DFT results

B20 RhSi (P213, no. 198) (compare: structure) was studied in LDA against the same structure, where its relative energy ΔE_LDA with respect to the trial's reported lower-energy structure equals 10 meV/atom. ScPtSi (P-62m, no. 189) (compare: structure) was studied in LDA against the same structure, where its relative energy ΔE_LDA with respect to the trial's reported lower-energy structure equals 36 meV/atom. Within LDA against the same structure, cubic Laves phase ScIr2 (compare: structure) is found to have a relative energy ΔE_LDA with respect to the trial's reported lower-energy structure of 41 meV/atom. Within LDA against the same structure, anticotunnite Na2S (compare: structure) is found to have a relative energy ΔE_LDA with respect to the trial's reported lower-energy structure of 27 meV/atom. LiOH (P4/nmm) (compare: structure) was studied in LDA against the same structure, where its relative energy ΔE_LDA with respect to the trial's reported lower-energy structure equals 20 meV/atom. TaON (P21/m, no. 11) (compare: structure) was studied in LDA against the same structure, where its relative energy ΔE_LDA with respect to the trial's reported lower-energy structure equals 77 meV/atom. NaInF4 (I41/amd) (compare: structure) was studied in LDA against the same structure, where its relative energy ΔE_LDA with respect to the trial's reported lower-energy structure equals -17 meV/atom. ThTe2 (P-3m1) (compare: structure) was studied in LDA against the same structure, where its relative energy ΔE_LDA with respect to the trial's reported lower-energy structure equals 155 meV/atom. Within LDA against the same structure, alpha-BiF3 (compare: structure) is found to have a relative energy ΔE_LDA with respect to the trial's reported lower-energy structure of 192 meV/atom. Within LDA against the same structure, SrP2O6 (C2) (compare: structure) is found to have a relative energy ΔE_LDA with respect to the trial's reported lower-energy structure of 50 meV/atom. rock-salt SnS (Fm-3m) (compare: structure) was studied in LDA against the same structure, where its relative energy ΔE_LDA with respect to the trial's reported lower-energy structure equals 40 meV/atom. TbRhBi (P63mc, no. 186) (compare: structure) was studied in LDA against the same structure, where its relative energy ΔE_LDA with respect to the trial's reported lower-energy structure equals 56 meV/atom. pyrochlore Y2Ti2O7 (compare: structure) was studied in LDA against the same structure, where its relative energy ΔE_LDA with respect to the trial's reported lower-energy structure equals 16 meV/atom. Within LDA against the same structure, FePO4 (C222, no. 21) (compare: structure) is found to have a relative energy ΔE_LDA with respect to the trial's reported lower-energy structure of 49 meV/atom. Within LDA against the same structure, PbMnO3 (R-3m, no. 166) (compare: structure) is found to have a relative energy ΔE_LDA with respect to the trial's reported lower-energy structure of 35 meV/atom. Within LDA against the same structure, K2ZnF4 (Fd-3m, no. 227) (compare: structure) is found to have a relative energy ΔE_LDA with respect to the trial's reported lower-energy structure of 118 meV/atom. Y2O3 (R-3c) (compare: structure) was studied in LDA against the same structure, where its relative energy ΔE_LDA with respect to the trial's reported lower-energy structure equals 51 meV/atom. Within LDA against the same structure, PbWO4 (I41/amd, no. 141) (compare: structure) is found to have a relative energy ΔE_LDA with respect to the trial's reported lower-energy structure of 74 meV/atom.